Computed values

ωB97X-D3(BJ) predicts that the transition state of the gas-phase protolysis MoCp2Cl2 + HCOOH → Mo(HCOO)Cp2Cl + HCl (via the spin-singlet route) (remark: spin-contaminated) has an imaginary frequency ν‡ (absolute value) of 52 1/cm, a sum of Hirshfeld atomic charges Σq over the fragment from reactant 1 of 0.15 e and a magnitude of the summed atomic spin populations of the first reactant of 0.00. ωB97X-D3(BJ) gives the saddle point on the gas-phase ligand-exchange path from VCl4 + SiH3N(CH3)2 to V(N(CH3)2)Cl3 + SiH3Cl (doublet pathway) an imaginary frequency ν‡ (absolute value) of 213 1/cm, a sum of Hirshfeld atomic charges Σq over the fragment from reactant 1 of -0.12 e and a net spin population (α − β) on the first reactant moiety of 1.01. ωB97X-D3(BJ) predicts that the saddle point for the gas-phase Sn(CH3)Cl3 + Al(CH3)3 → Sn(CH3)2Cl2 + Al(CH3)2Cl ligand-exchange reaction (via the spin-singlet route) has an imaginary frequency ν‡ (absolute value) of 60 1/cm and a sum of Hirshfeld atomic charges Σq over the fragment from reactant 1 of -0.03 e. ωB97X-D3(BJ) gives the saddle point for the gas-phase GeH4 + (CH3)2NNH2 → GeH3NHN(CH3)2 + H2 protonolysis reaction (via the spin-singlet route) an imaginary frequency ν‡ (absolute value) of 1337 1/cm, a Ge···H separation in the additional bonding contact between the reactants of 2.09 Å, a bond order (Mayer) of the additional Ge···H bonding interaction between the reactants of 0.14 and a sum of Hirshfeld atomic charges Σq over the fragment from reactant 1 of -0.14 e.